Computed values

HSE run on Pt2Ni3 in I4/mmm, (110) surface, 7.6 Å film (remark: doubtful: the cells may be in different spin or electronic states, so their differences needn't come from the stated change) finished: net magnetization = 0.75 μB per atom
HSE run on Ga2Co4Mn2C in I4/mmm, (101) slab, 16.8-Å-thick slab (remark: doubtful: the cells may be in different spin or electronic states, so their differences needn't come from the stated change) finished: net magnetization = 1.28 μB per atom
r²SCAN run on Co3Fe3Mn in R3m, (11-20) slab, 6.1-Å-thick slab finished: net magnetization = 2.60 μB per atom
GGA-PBEsol run on BaCo6As4 in I4/mmm, (101) surface, 7.4 Å film finished: net magnetization = 0.19 μB per atom
GGA-PBEsol run on Al8Ni4Co3Mn in I4/mmm finished: net magnetization = 0.03 μB per atom
HSE run on FeCoAu4 in Pm finished: net magnetization = 0.94 μB per atom
LDA run on HfFeMnSi2 in I-4m2 finished: net magnetization = 0.55 μB per atom
GGA-PBEsol run on Fe4MoTa in P-3m1 (remark: doubtful) finished: net magnetization = 0.27 μB per atom